Computed values

Calculations on the N–Ga complex (N_O–Ga_In) in cubic In2O3 (charge 0, spin 1/2, on the In site with 6 O at a mean 2.19 Å, about C1 symmetry, nucleus: In with 6 O at 2.13 to 2.23 Å, 4.19 Å from the atom with the most spin) with HSE (remark: the sign means little, as η is near 1) yield a ¹¹⁵In nuclear quadrupole coupling constant of 103 MHz and an asymmetry parameter of the electric-field-gradient (EFG) tensor of 0.93. With ωB97M-V/SMD//B3LYP-D4, we obtain for the aqueous cleavage of the Si-C bond of Si(OH)3-C2H5 (a cluster model of a low-k film, as made or after a plasma) by acid hydrolysis with H3O⁺ (3 further explicit waters, etchant at 1 mol/L, dissociative path) (remark: this method missed its lab check; probably too high, as the hydronium must stay beside the bond) a ΔE_el(separated reactants → reactant complex) of -41.0 kJ mol⁻¹, an electronic energy of the first transition state relative to the separated reactants (Si-C breaks and H transfer) of 111.8 kJ/mol, an electronic energy of the intermediate relative to the separated reactants (with the bond broken and nothing in its place) of 76.9 kJ/mol and a product complex (PC) electronic energy relative to infinitely separated reactants of -120.2 kJ mol⁻¹. Calculations on the band of the antisymmetric Ru-C stretch of CH bonded to two C and Ru (one mode per cell) at the reacting site after the step O-H* + Ru(EtCp)(dmpd) → O-Ru(EtCp)* + Hdmpd (dmpd = 2,4-dimethylpentadienyl) on hydroxylated monoclinic HfO2(-111), with 2.3 terminal OH and 2.3 bridging OH per nm² (1.3 nm² cell) with r2SCAN+rVV10 (remark: not checked against measurements; the product may have lower forms) yield an infrared intensity per cell for polarization perpendicular to the surface of 0.2 km/mol. With r2SCAN-D4/SMD//B3LYP-D4, we obtain for the aqueous reaction SiF(OH)2(CH3) + NH2OH → CH4 + SiF(OH)2(ONH2) (undissociated molecules at 1 mol/L in pure water, no explicit solvent) (remark: checked against only a few measurements) a reaction free energy at 25 °C of -84.2 kJ mol⁻¹.